Computed values

* magnesium silicon nitride (MgSiN2), film with its surfaces parallel to the (110) planes, thickness t ≈ 10 Å (ordered-cell indices), Be substitution at the outermost Mg sites: PBEsol ionisation energy 6.32 eV
* TiNbRu4Al2 (space group R-3m), Sn_{Nb} center, site fraction 1/4: r2SCAN substitutional energy 1.20 eV
* NiCuAl (space group F-43m): PBE lattice parameter a 5.579 Å, calculated density 5.708 g/cm^3, mean distance to the closest neighbouring atom 2.416 Å, shortest nearest-neighbor distance 2.416 Å
* hexagonal germanium dioxide, Bi_{Ge} center, 16.7% Bi doping: PBE total spin moment ms of the cell 1 Bohr magnetons, largest local magnetic moment (spin contribution) 0.192 Bohr magnetons
* Nb2VMoO6 (space group R3): PET-OMat-S (machine-learned potential) (remark: doubtful: it relaxed to a cell whose proportions differ from the given one's by over 8%) volume per atom 11.9 A^3/atom
* Al2NP (space group P3m1), (11-20) surface, 5.2 Å film: r2SCAN mean distance to the closest neighbouring atom 1.958 Å, extent of the slab's atomic coordinates along the surface normal 4.306 Å, shortest nearest-neighbor distance 1.798 Å
* WZr3S2Se6 (space group P3m1), V_{Se}^× center (site 6 of 6), 36-atom host supercell: r2SCAN near-Fermi-level density of states (DOS, window half-width ≈ 0.4 eV) 0.302 states/eV per atom
* ZrNiSi2 (space group Pmn21), (100) surface plane, 5.8 Å slab: PBEsol electron work function 4.21 eV
* chromium tetraboride (CrB4) (space group Immm), (110) surface plane, 9.7 Å slab: WC (remark: doubtful) near-Fermi-level density of states (DOS, window half-width ≈ 0.2 eV) 0.320 states/eV per atom
* Heusler TiRu2Al, Ga_{Al} center, site fraction 1/8: r²SCAN+rVV10 (remark: doubtful: it includes the strain energy of another functional's geometry) substitutional energy 0.52 eV
* MoSi (space group P213), (001) surface, 9.7 Å film: r2SCAN (remark: doubtful: it includes the strain energy of another functional's geometry) E_surf 2.26 J/m2
* B1 indium phosphide: RPBE calculated VBM–CBM gap 0.00 eV; vs observed: InP (F-43m): band gap = 1.3 eV (p-type)
* InGa3AlPAs4 (space group Cm): r2SCAN electron effective mass 0.07 m₀
* Hf3ZrSe5Te3 (space group Pm), I_{Se} center (site 2 of 5), site fraction 1/10: PBE (remark: doubtful) total spin moment ms of the cell 0.000 Bohr magnetons, largest local magnetic moment (spin contribution) 0.000 Bohr magnetons
* Cs2GeI6 (space group Fm-3m): HSE06+D3(BJ) calculated VBM–CBM gap 0.00 eV
* beta-germanium nitride (space group P63/m), (0001) surface plane, 6.2 Å slab: PBE E_surf 1.86 J/m2